Calculated properties

r²SCAN gives Au migration by the vacancy mechanism in Ta2N (P-31m) (on Ta's site, paired with a vacancy of Ta, rich limits set by the pure elements or spontaneous vacancies, ignoring other compounds) (remark: this method missed its lab check; diffusion in real samples may be far faster) a Ta-rich activation energy for diffusion via equilibrium vacancies of 5.95 eV and a N-rich activation energy for diffusion via equilibrium vacancies of 4.41 eV.
r2SCAN+rVV10 gives Ti_5 on graphene (lowest in energy among the flat-lying isomers) a shortest intracluster Ti–Ti distance of 2.58 Å, a minimum distance to surface C atoms of 2.24 Å, a cluster charge by Bader (QTAIM) partitioning of 3.21 e, a cluster net spin magnetic moment from Hirshfeld analysis of 3.3 μ_B and an E_adh, frozen free-cluster reference (positive = bound) of 5.80 eV.